First-principles data

Q: What does vdW-DF give for NiHI [P63/mmc, #194]?
A: The theoretical band-gap energy is 0.00 eV.

Task: estimate the HSE06@PBE result for a 2D sheet of PAsO4 [Pnma, #62] (1 layer).
Answer: theoretical band-gap energy 6.15 eV

Task: estimate the rSCAN result for the InScN2 (110) surface [P4/mmm, #123] (6.8 Å film).
Answer: theoretical band-gap energy 0.18 eV

Q: What does HSE06@PBE give for the α-HAlO2 (010) surface (7.1 Å film)?
A: The theoretical band-gap energy is 5.69 eV.